{"formula": "coesite (SiO2)", "sg": "C2/c", "xc": "r2SCAN", "effective mass of the hole polaron [m_e]": 16}
{"formula": "Ag₂ScInS₄", "sg": "I4̄", "xc": "r2SCAN", "effective mass of the hole polaron [m_e]": 3.6}
{"formula": "Sr₂InGaS₅", "sg": "Cmc2₁", "xc": "r2SCAN", "effective mass of the hole polaron [m_e]": 3.4}
{"formula": "BaGaSbS4", "sg": "P21/m", "xc": "r²SCAN+rVV10 and r²SCAN", "effective mass of the hole polaron [m_e]": 3.7}
{"formula": "ZnGa2TeSe3", "sg": "P1", "xc": "r²SCAN+rVV10 and r²SCAN", "effective mass of the hole polaron [m_e]": 0.46}
{"formula": "BaSe₂S", "sg": "P4̄2₁m", "xc": "r²SCAN+rVV10 and r²SCAN", "effective mass of the hole polaron [m_e]": 3.4}
{"formula": "Ag₂GaAlTe₄", "sg": "I4̄", "xc": "r²SCAN+rVV10 and r²SCAN", "effective mass of the hole polaron [m_e]": 0.36}
{"formula": "AgMg₂GaS₄", "sg": "I4̄2m", "xc": "r2SCAN", "effective mass of the hole polaron [m_e]": 3.9}
{"formula": "YAlSe₃", "sg": "Ama2", "xc": "r²SCAN+rVV10 and r²SCAN", "effective mass of the hole polaron [m_e]": 1.5}
{"formula": "calcium dicarbide", "sg": "I4/mmm", "xc": "r2SCAN", "effective mass of the hole polaron [m_e]": 11}
{"formula": "Ba₂Zn₂O₂TeSe", "sg": "P3m1", "xc": "r2SCAN", "effective mass of the hole polaron [m_e]": 1.4}
{"formula": "YCuW₂O₈", "sg": "P1̄", "xc": "r2SCAN", "effective mass of the hole polaron [m_e]": 11}